First-principles data

Formula	System	Method	Remark	Result
Nb-site Si in amorphous Ni60Nb40	site-averaged	RPBE on r²SCAN geometries	not checked against measurements; a learned potential made the glass; only 2 sites gave a value	E_f of the substitutional defect relative to bulk Si and bulk Nb -0.39 eV
the aqueous cleavage of the Si-O bond of Si(CH2Cl)(CH3)2-OSiH3 (a cluster model of a silylated oxide or low-k film) by water (helped by H3PO4)	3 further explicit waters, etchant at 1 mol/L, direct path with no adduct	B3LYP-D4/C-PCM	this method missed its lab check	Gibbs free energy increase at 25 °C between the two points that define the ωB97M-V barrier 108.4 kJ/mol
chlorinated monoclinic HfO2(-111) surface at a Cl coverage of 9.2 nm⁻²	ligand transfer Cl* + HI → I* + HCl, which hands I to a top Hf atom (originally bonded to 4 O and 3 Cl), 1.31 nm² supercell	r²SCAN+rVV10	this method missed its lab check on barriers; a lower path may exist; includes the strain of a crowded layer; the product has a lower form; the saddle may be that of another motion	overall barrier height with desorption, max(Ej − Ei) for state j after state i 1.95 eV
surface reaction RhHF5* + H* ⟶ RhF5* + H2* on the Rh(111) slab	-	rev-vdW-DF2	this method missed its lab check; the path's real top is probably higher; probably too high; only an estimate, as no saddle converged	Ea relative to separately adsorbed reactants 0.41 eV
amorphous indium zinc oxide with an atomic In:Zn ratio of 5:1	O atom (bonded to 3 In and 1 Zn; 2.89 Å from the defect) at an O vacancy holding two H (charge +2; as one H on metal and a hydroxyl; the missing O was bonded to 3 In; nearest metals In at 2.0 Å, In at 2.1 Å, In at 2.3 Å, Zn at 3.4 Å and In at 3.6 Å)	HSE06 on r²SCAN geometries	such values missed their lab check; a learned potential made the glass	electric quadrupole coupling constant C_Q of the O-17 nucleus -2.30 MHz
Si32C16O48H32 model of organosilicate glass (SiCOH) in which one bridge in four is CH2	reaction Si-O + H2S → Si-SH + H-O of one molecule with one Si-O bond, scission of one 1.63 Å bond chosen for its low-lying transition state, with 3 O and 1 C around the attacked silicon and 2 Si subtending 138° at the leaving oxygen	r²SCAN on r²SCAN+rVV10 geometries	not checked against measurements; the glass is a bond-switching model	energy of the molecular precursor state relative to the gas-phase molecule plus the empty glass -0.17 eV
amorphous In-Ga-Zn oxide (In:Ga:Zn = 1:1:4)	10 non-hydroxyl O atoms (those within 4 Å of the defect) at interstitial H (charge -1; as a hydroxyl; nearest metals Zn at 2.3 Å, Zn at 2.5 Å, Zn at 2.5 Å, Zn at 2.6 Å and Zn at 2.9 Å)	r²SCAN	not checked against measurements; a learned potential made the glass; metals trap two of the electrons, and in HSE06 such forms are almost never as stable as charge +1; includes a lasting rearrangement of the glass; without the cell's charged background, about 0.2 eV higher per unit of positive charge	average initial-state O 1s core-level binding energy shift relative to the same atoms in the defect-free structure -0.15 eV
reaction Zr(N(CH3)2)(Cp)* → Zr(N(CH3)2)* + (Cp)* on Al-terminated D023-ZrAl3(110)	-	optB88-vdW//rev-vdW-DF2	the same calculation in rev-vdW-DF2 missed its lab check	intrinsic activation energy of the surface step, from the adsorbed reactant 2.19 eV